First-principles data

MgFe6Ge4 in R-3m, (0001) surface, 19.5 Å film | r²SCAN | theoretical band-gap energy 0.00 eV
In2Sb2S3Te3 in Pm, freestanding sheet, 2-layer | r2SCAN+D3(BJ) | theoretical band-gap energy 0.00 eV
CdCu2GeSSe3 in Cm | HSE | theoretical band-gap energy 1.12 eV
intermetallic LaYInGa, (110)-oriented film, roughly 8 angstroms thick | HSE | theoretical band-gap energy 0.00 eV